When an O atom (of a hydroxyl; neighbours In at 2.10 Å (which has 6 O), In at 2.12 Å (6 O); H at 0.982 Å; 0.98 Å from the defect) at interstitial H (charge +1; as a hydroxyl; nearest metals In at 2.5 Å, In at 2.5 Å, In at 2.6 Å, In at 2.9 Å and Ga at 3.0 Å) in amorphous In-Ga oxide (In:Ga = 2:1) is calculated with LAK on r2SCAN geometries (remark: such values missed their lab check; a learned potential made the glass; the sign means little, as η is near 1), the ¹⁷O C_Q is -5.29 MHz and the EFG tensor asymmetry is 0.71.
We ran r2SCAN+rVV10 on rescaled rev-vdW-DF2 geometries on subsurface interstitial H under the Cu(100) surface (the most weakly bound atom of an adsorbed layer of 10.2 H atoms/nm² (6 per cell), with the others left on the surface, most stable site up to 2.15 Å deep) (remark: the same calculation in rev-vdW-DF2 missed its lab check on pure metals; a host atom moved far off its site; metastable, as a structure with another adatom moved lies lower; reference state: metastable, as a structure with another adatom moved lies lower) and found that its energy relative to the adsorbed state H* is 0.41 eV.
We ran HSE on tin incorporated on the yttrium sublattice (Sn_Y) in cubic yttria (charge 0, spin 1/2, on the Y site with 6 O at a mean 2.28 Å, about S6 symmetry, nucleus: O with 3 Y at 2.26 to 2.33 Å and 1 Sn at 2.27 Å, 2.27 Å from the atom with the most spin, mean of 6 alike) (remark: this charge is never the stable one) and found that its isotropic part of the ¹⁷O hyperfine tensor is -74.1 MHz, its axial component of the ¹⁷O hyperfine tensor, (A∥ − A_iso)/2 is -11.3 MHz, its ¹⁷O nuclear quadrupole coupling e²Qq/h is -3.09 MHz, its asymmetry parameter of the electric-field-gradient (EFG) tensor is 0.14, its net unpaired spin inside the atomic Voronoi polyhedron is 0.085 electrons and its s-orbital spin population in the atom's PAW sphere is 0.009 electrons.
When Na in place of Zn at the 180° domain wall on (21-30) in wurtzite ZnO (an IDB* with a kink every 2½ cells, whose step moves those kinks, charge -1, one defect per 89 Å² of wall) is calculated with PBEsol on r2SCAN+rVV10 geometries (remark: not checked against measurements; uncorrected for its images' field, which can attract the wall), the defect-to-DW binding energy (positive means attraction) is 0.082 eV and the absolute energy difference between the two domains is 0.000 eV.
When a Ga atom (bonded to 4 O; 3.93 Å from the defect) at interstitial H (charge -1; as H on metal; nearest metals Ga at 1.7 Å, Zn at 1.7 Å, Ga at 2.6 Å, Zn at 2.9 Å and Zn at 3.3 Å) in a-Ga-Zn-O (cation ratio Ga:Zn = 1:2) is calculated with r²SCAN (remark: such values missed their lab check; a learned potential made the glass; usually not the lowest form at this charge), the ⁷¹Ga C_Q is 18.1 MHz and the EFG tensor asymmetry is 0.71.
When the formation of acac_ads and H_ads from Hacac_ads on the Ir(100) slab (Hacac: acetylacetone (enol), acac: acetylacetonate) is calculated with RPBE//rev-vdW-DF2, the activation barrier relative to the adsorbed reactant is 0.84 eV and the energy of the activated complex relative to the reactant in the gas phase is 0.47 eV.
When nitrogen at an interstitial site (N_i) in zinc oxide (charge state 0, total spin 1/2, point group approx. Cs) is calculated with PBEsol on HSE06 geometries, the sum of N atomic spin populations is 0.67 electrons, the sum of O atomic spin populations is 0.25 electrons and the sum of Zn atomic spin populations is 0.08 electrons.
When an arsenic–tellurium defect pair (As_Ga–Te_As) in gallium arsenide (charge 0, spin 1/2, about C3v symmetry, nucleus: As with 3 Ga at 2.44 to 2.45 Å and 1 As at 2.51 Å, 2.51 Å from the atom with the most spin, mean of 3 alike) is calculated with HSE, the quadrupole coupling constant e²qQ/h of ⁷⁵As is 53.9 MHz, the asymmetry parameter of the electric-field-gradient (EFG) tensor is 0.10, the net unpaired spin inside the atomic Voronoi polyhedron is 0.112 electrons, the s-orbital spin population in the atom's PAW sphere is 0.006 electrons, the PAW-sphere p spin population of the atom is 0.050 electrons and the d-orbital spin population in the atom's PAW sphere is 0.001 electrons.
We ran optB88-vdW//rev-vdW-DF2 on the reaction TiCpCl3* → TiCpCl2* + Cl* on Al-terminated Al3Ti(110) precovered with 17.1 H per nm² (lateral cell area: 1.4 nm²) (remark: the same calculation in rev-vdW-DF2 missed its lab check on clean surfaces' barriers; the layer rearranges into a higher form than its reference, and a lower one may exist; the search may have missed a lower arrangement of the layer; any barrier to entering the layer is left out) and found that its energy of the activated complex relative to the reactant in the gas phase is -1.02 eV.
We ran r²SCAN on an O atom (bonded to 1 In, 1 Ga and 1 Zn; 3.62 Å from the defect) at interstitial H (charge +1; as a hydroxyl; nearest metals In at 2.5 Å, Ga at 2.6 Å, Zn at 2.6 Å, In at 2.6 Å and In at 2.7 Å) in amorphous In-Ga-Zn-O (In:Ga:Zn = 3:1:1) (remark: such values missed their lab check; a learned potential made the glass) and found that its ¹⁷O C_Q is 4.40 MHz and its EFG tensor asymmetry is 0.40.
We ran r²SCAN on an ordered alloy with Te on 1 of 8 N sites in AlN [P63mc] (wurtzite structure, neutral Al8N7Te cell of symmetry P3m1, in tension along [0001], other stresses relaxed) (remark: the structure may change to another form before the highest stress) and found that its min. Al-N distance at max. stress (neighbors defined at zero strain) is 1.9 Å, its max. Al-N interatomic distance at max. stress (zero-strain neighbor list) is 4.30 Å, its min. Al-Te distance at max. stress (neighbors defined at zero strain) is 2.46 Å and its max. Al-Te interatomic distance at max. stress (zero-strain neighbor list) is 2.79 Å.
When P-3m1 HfS2 doped with 6.2×10^20 cm^-3 Br on S sites (2.08% substitution) (non-SOC calculation, bulk layered phase, ordered array of charge-neutral dopants, undoped lattice constants from r2SCAN+rVV10) is calculated with HSE06 on r2SCAN+rVV10 geometries (remark: not checked against measurements), the Fermi level position above the CBM (pristine host, same electron density, compensating jellium) is 0.116 eV.
When a surface Co atom (bonded to 7 Si, and to Br and Ti of the adsorbate; 0.3 Å below the adsorbate-free surface's top heavy atom) beside reacted TiBr4 (split into Br3Ti (on Co and Si) and Br (on Co and Si)) on pristine CoSi2(111) terminated by a complete Si–Co–Si triple layer (0.91 nm⁻² coverage) is calculated with r2SCAN+rVV10 (remark: other products may be lower), the Co-Si bond length (min) is 2.28 Å, the maximum bond distance r_max(Co–Si) is 2.54 Å, the substrate–adsorbate bond distance d(Co–Br) is 2.54 Å and the substrate–adsorbate bond distance d(Co–Ti) is 2.77 Å.
When an H atom (neighbours Zn at 1.73 Å (which has 4 O), In at 1.99 Å (4 O); nearest O at 2.51 and 2.57 Å) at interstitial H (charge -1; as H on metal; nearest metals Zn at 1.7 Å, In at 2.0 Å, Ga at 3.0 Å, In at 3.3 Å and Zn at 3.4 Å) in amorphous In-Ga-Zn oxide (In:Ga:Zn = 3:2:1) is calculated with HSE06 on r2SCAN geometries (remark: such values missed their lab check, which had only other elements; a learned potential made the glass; usually not the lowest form at this charge; includes a lasting rearrangement of the glass), the ²H quadrupolar coupling constant (C_Q) is 0.066 MHz and the EFG tensor asymmetry is 0.03.
We ran HSE06 on r2SCAN+rVV10 geometries on polar orthorhombic (Pca21) ZrO2 with Ge on 3.12% of the cation sites and Ce on 3.12% of the cation sites (zero external stress, one special quasi-random Zr30GeCeO64 cell, domain-wall-free switching with interchange of the spacer and polar layers) and found that its computed band gap Eg (at the transition state) is 4.13 eV.
When an O atom (bonded to 3 Ga at 1.92 to 1.95 Å) in amorphous In-Ga-Zn-O (In:Ga:Zn = 2:3:1) (undefected host, quenched structure no. 6) is calculated with HSE06 on r2SCAN geometries (remark: such values missed their lab check; a learned potential made the glass), the ¹⁷O C_Q is 5.39 MHz.
We ran r2SCAN+rVV10 on initially clean rutile SnO2(110) with 1.6 O atoms per nm² each replaced by 2 F atoms (A = 1.29 nm² per surface cell) (remark: sensitive to the slab's thickness) and found that its HOMO level of the slab's upper half relative to vacuum is -8.48 eV and its CBM of the slab's upper half vs. vacuum is -6.94 eV.
When the reaction (Cp)* → cyclo[CCHCHCHCH]* + H* on Mo/N-terminated β-Mo2N(001) is calculated with harmonic transition-state theory on optB88-vdW//rev-vdW-DF2 (remark: the same calculation in rev-vdW-DF2 missed its lab check on barriers), the log10 of the rate constant of the forward reaction in s⁻¹ at 200 °C is 7.6, the log10 of the rate constant of the forward reaction in s⁻¹ at 300 °C is 8.6, the log10 of the rate constant of the forward reaction in s⁻¹ at 400 °C is 9.3 and the log10 of the site-normalized backward rate constant in s⁻¹ at unit coverages, 300 °C is 6.1.
When the etch step (*Ge)2GeF2 + F2(g) → (*Ge)GeF3 + *GeF (F2 breaking the Ge-Ge back bond; once the site has reacted with 1 HF) on Ge(111) with a monolayer of H (one on each outermost Ge atom) (1.25 nm² slab model) is calculated with RPBE//r2SCAN+rVV10 (remark: not checked against measurements), the reaction energy ΔE at the best site identified (product minus isolated reactants) is -5.11 eV.
We ran ωB97M-V/SMD//B3LYP-D4 with no outer waters on the aqueous species Au(C3H3N2)2⁻ (linear, singlet, ligand bound by 2 ring N; ligand, in any protonation state: pyrazole) and found that its intrinsic atomic orbital partial charge on gold is 0.43 e and its mean intrinsic atomic orbital charge per pyrazole ligand is -0.72 e.
We ran optB88-vdW on rev-vdW-DF2 geometries on an ordered monolayer of the alkene C20H40 (Si-H* + R-CH=CH2 → Si-CH2CH2R*, R = octadecyl) on Si(110):H (1 H per topmost Si) (Γ = 3.19 molecules nm⁻², 2/cell) (remark: not checked against measurements) and found that its ΔE_rxn per molecule (vs uncoated surface + gas, negative if favourable) is -3.44 eV.
When a superlattice of alternating rutile TiO2 and GeO2 layers in the (101) orientation (fully relaxed P21/c cell, repeat of 1 + 3 cation layers) is calculated with r2SCAN+rVV10 (remark: not checked against measurements), the average bond length at the Ti sites is 1.946 Å, the shortest Ti–X bond (X = any bonded atom) is 1.932 Å, the effective coordination number (ECoN) of Ti is 6, the maximum displacement of titanium atoms from their ideal sites is 0.00 Å, the average bond length at the Ge sites is 1.892 Å and the shortest Ge–X bond (X = any bonded atom) is 1.874 Å.
When SiHI2 adsorbed on Co/Si-terminated CoSi(100) precovered with 4.3 PF3 per nm² (1.17 nm² cell) is calculated with optB88-vdW//rev-vdW-DF2 (remark: the same calculation in rev-vdW-DF2 missed its lab check on clean surfaces), the ΔEf (vs. HI(g), SiH4(g), H2(g)) is -2.18 eV and the adsorption energy penalty vs. the clean surface (positive = weaker binding) is 1.48 eV.
When an O atom (bonded to 3 In and 1 Zn; 2.84 Å from the defect) at interstitial H (charge -1; as H on metal; nearest metals In at 1.9 Å, In at 2.0 Å, Zn at 2.9 Å, In at 3.1 Å and In at 3.1 Å) in a-In-Zn-O (cation ratio In:Zn = 2:1) is calculated with HSE06 on r2SCAN geometries (remark: such values missed their lab check; a learned potential made the glass; usually not the lowest form at this charge), the ¹⁷O C_Q is -3.47 MHz.